Computed values

At the DFT (PBEsol) level, Se4V2Zn (space group #12) (under biaxial strain of +1% in the (001) plane) shows a density of states within about 0.2 eV of the Fermi level of 0.500 states/eV per atom, an energy relative to the unstrained cell of 1.319 meV/atom and a mean in-plane stress, positive in tension of 1.377 GPa.
According to DFT (r2SCAN), ScAuNiGa (space group P63mc) has a density of states within about 0.2 eV of the Fermi level of 0.466 states/eV per atom.
At the DFT (r2SCAN) level, Hf2Ni3Cu3 (space group R32) (on the lattice of Ti2Ni3Cu3) shows a density of states within about 0.2 eV of the Fermi level of 0.403 states/eV per atom.
According to MS-B86bl, 3R-Se2Ta (space group #160) (at p = 4 GPa) has a density of states within about 0.2 eV of the Fermi level of 0.750 states/eV per atom and a mean Fermi velocity of 2.984 10⁵ m/s.